Calculated properties

| crystal | functional | remark | result |
|---|---|---|---|
| dissociation of adsorbed AlHCl into adsorbed AlH and Cl on Rh(111) | harmonic transition-state theory on rev-vdW-DF2 | this method missed its lab check on barriers; a bond is so stretched that an adsorbate may be little more than its pieces; the barrier may be far too high, as the path may not begin at the reactant's lowest pose | log10 of the forward rate constant in s⁻¹ at 200 °C 2.2; log10 of the forward rate constant in s⁻¹ at 300 °C 3.9; log10 of the forward rate constant in s⁻¹ at 400 °C 5.2 |
| dissociation of adsorbed SiH(CH$_3$)$_2$ into adsorbed Si(CH$_3$)$_2$ and H on Ir(111) | harmonic transition-state theory on RPBE//rev-vdW-DF2 | no saddle was found on the path | log10 of the forward rate constant in s⁻¹ at 200 °C 12.9; log10 of the forward rate constant in s⁻¹ at 300 °C 13.0; log10 of the forward rate constant in s⁻¹ at 400 °C 13.1; log10 k$_b$ (s⁻¹ per site, unit coverages) at 300 °C 3.8 |